DFT results

At the r2SCAN level, hafnium carbide [Fm-3m, no. 225] (in tension along [110], other stresses relaxed) (remark: past the first instability in r2SCAN) shows a true stress in tension at 32.5% strain of 59.7 GPa and a true stress in tension at 35% strain of 58.6 GPa. At the RPBE level, GaN [F-43m] (in tension along [100], other stresses relaxed) (remark: past the first instability in r2SCAN) shows a true stress in tension at 35% strain of 58.6 GPa, a true stress in tension at 37.5% strain of 59.6 GPa, a true stress in tension at 40% strain of 59.9 GPa, a true stress in tension at 42.5% strain of 59.4 GPa and a true stress in tension at 45% strain of 58.3 GPa. According to r2SCAN, Ru [Fm-3m] (under a constant hydrostatic pressure of 4 GPa, in tension along [100], other stresses relaxed, stress and strain counted from the hydrostatic state) (remark: past the first instability in r2SCAN) has a true stress in tension at 22.5% strain of 51.8 GPa, a true stress in tension at 25% strain of 51.7 GPa, a true stress in tension at 27.5% strain of 51.4 GPa, a true stress in tension at 30% strain of 50.9 GPa and a true stress in tension at 32.5% strain of 49.2 GPa. According to RPBE, In2O3 [Ia-3] (bixbyite-type structure, in tension along [111], other stresses relaxed) has a true stress in tension at 1% strain of 1.36 GPa, a true stress in tension at 2.5% strain of 3.30 GPa, a true stress in tension at 5% strain of 6.12 GPa, a true stress in tension at 7.5% strain of 8.34 GPa, a true stress in tension at 8.8% strain of 9.12 GPa and a true stress in tension at 10% strain of 9.76 GPa. At the RPBE level, Be [P63/mmc] (in tension along [2-1-10], other stresses relaxed) shows a true stress in tension at 1% strain of 2.81 GPa, a true stress in tension at 2.5% strain of 6.61 GPa, a true stress in tension at 5% strain of 11.8 GPa, a true stress in tension at 7.5% strain of 15.8 GPa, a true stress in tension at 10% strain of 18.7 GPa and a true stress in tension at 12.5% strain of 20.6 GPa. According to r2SCAN, Rh [Fm-3m] (in uniaxial strain normal to (110), lateral lattice held) (remark: run without spin, though a magnetic state lies lower at the highest stress; past the first instability in r2SCAN) has a true stress in tension at 30% strain of 34.8 GPa, a true stress in tension at 33% strain of 35.0 GPa, a true stress in tension at 36% strain of 35.4 GPa, a true stress in tension at 39% strain of 35.7 GPa, a true stress in tension at 42% strain of 35.9 GPa and a true stress in tension at 45% strain of 36.0 GPa. At the r2SCAN level, niobium carbide [Fm-3m, no. 225] (in tension along [110], other stresses relaxed) (remark: past the first instability in r2SCAN) shows a true stress in tension at 40% strain of 59.7 GPa, a true stress in tension at 42.5% strain of 59.3 GPa and a true stress in tension at 45% strain of 58.5 GPa. According to PBEsol, lanthanum oxide [P-3m1, no. 164] (A-type structure, in tension along [2-1-10], other stresses relaxed) has a true stress in tension at 1% strain of 0.90 GPa, a true stress in tension at 2.5% strain of 2.29 GPa and a true stress in tension at 5% strain of 4.42 GPa. According to PBEsol, indium phosphide [F-43m, no. 216] (under a constant hydrostatic pressure of 4 GPa, in tension along [100], other stresses relaxed, stress and strain counted from the hydrostatic state) (remark: past the first instability in r2SCAN) has a true stress in tension at 25% strain of 18.3 GPa. At the r2SCAN level, ZrO2 [P21/c] (baddeleyite structure, axes a < b < c, β = 99°, in tension along [001], other stresses relaxed) (remark: past the peak, where the crystal may have given way) shows a true stress in tension at 8.4% strain of 15.0 GPa. According to rev-vdW-DF2, phosphorus [Cmce, no. 64] (black-phosphorus-type structure, axes a < c < b, in tension along [001], other stresses relaxed) has a true stress in tension at 30% strain of 7.45 GPa, a true stress in tension at 32.5% strain of 7.37 GPa and a true stress in tension at 35% strain of 6.99 GPa. According to PBEsol, vanadium [Im-3m, no. 229] (in tension along [111], other stresses relaxed) has a true stress in tension at 1% strain of 0.74 GPa, a true stress in tension at 2.5% strain of 2.05 GPa, a true stress in tension at 5% strain of 4.01 GPa, a true stress in tension at 6.2% strain of 4.54 GPa, a true stress in tension at 7.5% strain of 4.93 GPa and a true stress in tension at 10% strain of 7.23 GPa. According to PBEsol, gallium antimonide [F-43m, no. 216] (under a constant hydrostatic pressure of 4 GPa, in tension along [100], other stresses relaxed, stress and strain counted from the hydrostatic state) has a true stress in tension at 15% strain of 10.1 GPa, a true stress in tension at 17.5% strain of 11.4 GPa, a true stress in tension at 20% strain of 12.3 GPa, a true stress in tension at 22.5% strain of 12.9 GPa, a true stress in tension at 23.8% strain of 13.0 GPa and a true stress in tension at 25% strain of 13.0 GPa. According to r2SCAN, TiAl3 [I4/mmm] (D022 structure, in tension along [001], other stresses relaxed) (remark: past the first instability in r2SCAN) has a true stress in tension at 22.5% strain of 27.0 GPa, a true stress in tension at 25% strain of 27.5 GPa, a true stress in tension at 27.5% strain of 27.6 GPa, a true stress in tension at 30% strain of 27.4 GPa and a true stress in tension at 32.5% strain of 26.8 GPa. At the RPBE level, niobium nitride [Fm-3m, no. 225] (in tension along [210], other stresses relaxed) (remark: in r2SCAN the structure is unstable, or nearly so, even before it's strained) shows a true stress in tension at 7.3% strain of 14.1 GPa and a true stress in tension at 7.5% strain of 13.6 GPa. At the PBEsol level, an ordered alloy with Cr substituting for 1 of 8 Ti atoms in titanium nitride [Fm-3m, no. 225] (neutral Ti7CrN8 cell of symmetry Fm-3m, in tension along [100], other stresses relaxed) shows a true stress in tension at 1% strain of 5.58 GPa, a true stress in tension at 2.5% strain of 12.9 GPa, a true stress in tension at 5% strain of 22.1 GPa, a true stress in tension at 7.5% strain of 27.9 GPa, a true stress in tension at 8.8% strain of 29.1 GPa and a true stress in tension at 10% strain of 29.5 GPa. According to RPBE, titanium dioxide [P42/mnm, no. 136] (rutile-type structure, in tension along [100], other stresses relaxed) (remark: past the first instability in r2SCAN) has a true stress in tension at 2.5% strain of 3.61 GPa, a true stress in tension at 5% strain of 7.30 GPa, a true stress in tension at 7.5% strain of 10.9 GPa, a true stress in tension at 10% strain of 14.3 GPa, a true stress in tension at 12.5% strain of 17.3 GPa and a true stress in tension at 15% strain of 19.9 GPa. According to RPBE, ruthenium monosilicide [Pm-3m, no. 221] (in uniaxial strain normal to (110), lateral lattice held) (remark: past the first instability in r2SCAN) has a true stress in tension at 27% strain of 31.6 GPa. According to r2SCAN, Mo2C [Pbcn] (ζ-Fe2N-type structure, axes a < c < b, in tension along [010], other stresses relaxed) has a true stress in tension at 1% strain of 3.82 GPa, a true stress in tension at 2.5% strain of 9.16 GPa, a true stress in tension at 5% strain of 17.1 GPa, a true stress in tension at 7.5% strain of 23.6 GPa and a true stress in tension at 10% strain of 28.8 GPa. According to r2SCAN, an ordered alloy with Te substituting for 1 of 8 N atoms in aluminum nitride [P63mc, no. 186] (wurtzite structure, neutral Al8N7Te cell of symmetry P3m1, in tension along [0001], other stresses relaxed) (remark: the structure may change to another form before the highest stress) has a true stress in tension at 19.6% strain of 24.7 GPa, a true stress in tension at 20% strain of 24.5 GPa, a true stress in tension at 20.6% strain of 24.2 GPa, a true stress in tension at 21.2% strain of 23.6 GPa and a true stress in tension at 22.5% strain of 21.7 GPa. According to RPBE, cobalt aluminide [Pm-3m, no. 221] (in tension along [100], other stresses relaxed) (remark: past the first instability in r2SCAN) has a true stress in tension at 27.5% strain of 20.3 GPa, a true stress in tension at 30% strain of 22.3 GPa, a true stress in tension at 32.5% strain of 24.6 GPa, a true stress in tension at 35% strain of 26.9 GPa, a true stress in tension at 37.5% strain of 29.2 GPa and a true stress in tension at 40% strain of 31.4 GPa. At the RPBE level, diplatinum silicide [I4/mmm, no. 139] (in tension along [001], other stresses relaxed) shows a true stress in tension at 15% strain of 19.1 GPa. According to RPBE, niobium disilicide [P6222, no. 180] (C40 structure, in tension along [2-1-10], other stresses relaxed) has a true stress in tension at 1% strain of 3.03 GPa, a true stress in tension at 2.5% strain of 7.21 GPa, a true stress in tension at 5% strain of 13.1 GPa, a true stress in tension at 7.5% strain of 17.9 GPa, a true stress in tension at 10% strain of 21.6 GPa and a true stress in tension at 12.5% strain of 24.2 GPa. At the RPBE level, strontium fluoride [Fm-3m, no. 225] (fluorite-type structure, in tension along [100], other stresses relaxed) shows a true stress in tension at 15% strain of 12.8 GPa. At the RPBE level, barium titanate [P4mm, no. 99] (tetragonal perovskite structure, in tension along [101], other stresses relaxed) (remark: in r2SCAN the structure is unstable, or nearly so, even before it's strained) shows a true stress in tension at 1% strain of 0.15 GPa. At the PBEsol level, titanium aluminide [P4/mmm, no. 123] (L10 structure, in uniaxial strain normal to (001), lateral lattice held) (remark: past the first instability in r2SCAN) shows a true stress in tension at 6% strain of 9.54 GPa, a true stress in tension at 9% strain of 13.4 GPa, a true stress in tension at 12% strain of 16.7 GPa, a true stress in tension at 15% strain of 19.5 GPa, a true stress in tension at 18% strain of 21.9 GPa and a true stress in tension at 21% strain of 24.0 GPa. At the r2SCAN level, calcium oxide [Fm-3m, no. 225] (in tension along [100], other stresses relaxed) (remark: past the first instability in r2SCAN) shows a true stress in tension at 10% strain of 11.3 GPa, a true stress in tension at 12.5% strain of 12.3 GPa, a true stress in tension at 15% strain of 12.8 GPa, a true stress in tension at 17.5% strain of 13.0 GPa, a true stress in tension at 20% strain of 12.9 GPa and a true stress in tension at 22.5% strain of 12.7 GPa. At the PBEsol level, an ordered alloy with Ti on 1 of 16 Mo sites in Mo [Im-3m] (neutral Mo15Ti cell of symmetry Pm-3m, in tension along [100], other stresses relaxed) shows a true stress in tension at 13.8% strain of 30.3 GPa, a true stress in tension at 15% strain of 30.2 GPa, a true stress in tension at 16.2% strain of 29.3 GPa and a true stress in tension at 17.5% strain of 27.6 GPa. According to RPBE, BAs [F-43m] (under a constant hydrostatic tension of 2 GPa, in tension along [111], other stresses relaxed, stress and strain counted from the hydrostatic state) has a true stress in tension at 1% strain of 2.87 GPa, a true stress in tension at 2.5% strain of 6.85 GPa, a true stress in tension at 5% strain of 12.6 GPa, a true stress in tension at 7.5% strain of 17.2 GPa, a true stress in tension at 10% strain of 20.5 GPa and a true stress in tension at 12.5% strain of 22.3 GPa. According to PBEsol, rhodium silicide [P213, no. 198] (B20 structure, in tension along [100], other stresses relaxed) has a true stress in tension at 1% strain of 2.20 GPa, a true stress in tension at 2.5% strain of 5.04 GPa, a true stress in tension at 5% strain of 8.08 GPa, a true stress in tension at 6.2% strain of 8.56 GPa and a true stress in tension at 7.5% strain of 8.39 GPa.